## Fe4CoIr (C2/m)
r2SCAN meta-GGA results
⟨q_Bader⟩(Fe): 0.29 e
⟨q_Bader⟩(Co): -0.11 e
⟨q_Bader⟩(Ir): -1.06 e

## Cs2TiBr4Cl2 (C2/m)
r²SCAN+rVV10 results
atomic volume: 31.6 Å³/atom

## ScCu3Ga2 (P63/mmc)
r2SCAN meta-GGA results
electronic DOS at the Fermi energy: 0.30 per eV per atom

## Tl3Cd2I7 (Pbam)
HSE06 hybrid DFT results
theoretical Eg^dir: 2.59 eV
theoretical energy gap including spin-orbit interaction: 2.25 eV
theoretical min. direct gap (incl. SOC): 2.45 eV

## Ca6As2PBr3 (C2/m)
r²SCAN+rVV10 results
shortest Ca–P distance: 2.83 Å
shortest Ca–As distance: 2.87 Å
shortest Ca–Br distance: 3.17 Å

## Ag2SbTeSe2 (Cmc21)
HSE06 hybrid DFT results
theoretical E_gap: 0.00 eV

## Mg7Pd2Ga2 (C2/m)
r2SCAN meta-GGA results
remark: metallic, and in good metals electrons carry most of the heat
ratio of bulk to shear moduli (K/G): 1.79
longitudinal sound velocity: 5.20 km/s
transverse acoustic velocity: 2.94 km/s
average speed of sound: 3.27 km/s
θD: 369 K
minimum lattice thermal conductivity: 0.88 W/(m K)

## AuSn2S (R-3m)
r2SCAN meta-GGA results
(ρλ)_max (worst transport axis): 13.7 ×10⁻¹⁶ Ω m²

## MnCr2Se4 (Fd-3m)
r2SCAN meta-GGA results
VBM offset between the two spin channels: 1.05 eV
E_CBM(opposite spin) − E_CBM: 0.52 eV

## Ag3Au5 (Cmmm)
r2SCAN meta-GGA results
D(EF) with spin-orbit interaction: 0.25 per eV per atom

## RbLiCrO4 (P31c)
r2SCAN meta-GGA results
electron mass m* in the basal (ab) plane: 48 m_0
electron effective mass me* along the c direction: 4.5 m_0

## HfPd14In (P4/mmm)
r2SCAN meta-GGA results
occupation n_5p per In atom: 2.0
centroid of the occupied In 5p PDOS (EF = 0): -3.82 eV

## LiNO3·3H2O (Cmcm)
r²SCAN+rVV10 results
band gap pressure coefficient: 3.1 meV/GPa
theoretical volume deformation potential of the band gap aV: -0.07 eV
theoretical dE_g^dir/d ln V: -0.40 eV
bulk modulus under hydrostatic loading: 23.2 GPa

## BaRhIrB2 (I-4m2)
r2SCAN meta-GGA results
L* value: 67
CIE a*: -3
CIELAB b*: 0.00
C*: 3

## Y4NiAg (F-43m)
r2SCAN meta-GGA results
average atomic basin volume of yttrium from Bader analysis: 20.7 Å3
average atomic basin volume of nickel from Bader analysis: 30.6 Å3
average atomic basin volume of silver from Bader analysis: 32.6 Å3

## KSr2TiCl8 (P2/m)
r²SCAN+U+rVV10 results
hole eff. mass (9° from a): 3.7 m_0
m* of holes at 9° from the normal to (001): 5.3 m_0

## NaUBr6 (C2/c)
r²SCAN+rVV10 results
ΔEf: -1.53 eV/atom

## Gd3Mg2Au3In (Amm2)
r2SCAN meta-GGA results
D(EF) with spin-orbit interaction: 0.59 per eV per atom

## PbGaSbO6 (P-31c)
HSE06 hybrid DFT results
theoretical E_gap: 1.47 eV

## Ti12Sn3Sb (Pmmm)
r2SCAN meta-GGA results
orbital-resolved DOS at EF for Ti 3d (eV⁻¹ per Ti atom): 0.92
orbital-resolved DOS at EF for Sn 5s (eV⁻¹ per Sn atom): 0.015
orbital-resolved DOS at EF for Sn 5p (eV⁻¹ per Sn atom): 0.13
orbital-resolved DOS at EF for Sb 5s (eV⁻¹ per Sb atom): 0.015
orbital-resolved DOS at EF for Sb 5p (eV⁻¹ per Sb atom): 0.10

## Na2Rh2US6 (C2/m)
HSE06 hybrid DFT results
theoretical Eg^dir: 1.78 eV

## SrPdP (P63/mmc)
r2SCAN meta-GGA results
Im ε_inter at ħω = 3 eV: 5.0
Im ε_inter at ħω = 5 eV: 5.4

## KSbBr2F4 (P42/m)
r2SCAN meta-GGA results
shortest Sb–F distance: 1.92 Å
shortest Sb–Br distance: 2.50 Å
shortest K–F distance: 2.65 Å

## Cd6RhO8 (Fm-3m)
r2SCAN meta-GGA results
L* value: 50
CIE a*: -1
CIELAB b*: -2
C*: 2

## Sr2CuZn2 (C2/m)
r2SCAN meta-GGA results
remark: metallic, and in good metals electrons carry most of the heat
ratio of bulk to shear moduli (K/G): 2.39
longitudinal sound velocity: 3.38 km/s
transverse acoustic velocity: 1.75 km/s
average speed of sound: 1.96 km/s
θD: 196 K
minimum lattice thermal conductivity: 0.43 W/(m K)

## LaCuAu4Ga2 (R-3m)
r2SCAN meta-GGA results
G: 27.2 GPa
Young's modulus (Y): 75.0 GPa
Poisson ratio: 0.38
ρ: 12.3 g/cm³
bulk modulus under hydrostatic loading: 103 GPa
universal anisotropy factor AU: 1.3

## RhZn4 (I4/m)
r2SCAN meta-GGA results
nearest-neighbour spacing d(Zn–Zn): 2.63 Å
shortest Rh–Zn distance: 2.64 Å

## CuSeO3 (C2/m)
r²SCAN+rVV10 shifted to the HSE06 gap results
absorption threshold for vertical transitions at α = 1 μm⁻¹: 3.37 eV
theoretical absorption threshold measured from the band-gap energy: 0.10 eV
absorption threshold for vertical transitions at α = 10 μm⁻¹: 3.52 eV
optical absorption coefficient for vertical transitions at a wavelength of 589 nm: 0.00 per μm
ideal solar cell efficiency for a 0.5 μm thick absorber with direct absorption only: 1.8 %

## Sr3Pt2Zn3 (Cmcm)
r2SCAN meta-GGA results
G: 19.1 GPa
Young's modulus (Y): 50.5 GPa
Poisson ratio: 0.32
ρ: 7.17 g/cm³
bulk modulus under hydrostatic loading: 45.9 GPa
universal anisotropy factor AU: 0.52

## Fe2Se (Cmcm)
HSE06 hybrid DFT results
theoretical E_gap: 0.00 eV

## Na2InPuBr8 (P2/m)
r²SCAN+U results
theoretical Eg^dir: 2.00 eV
theoretical energy gap including spin-orbit interaction: 1.58 eV

## MnAs2 (Pnnm)
r2SCAN meta-GGA results
atomic volume: 18.5 Å³/atom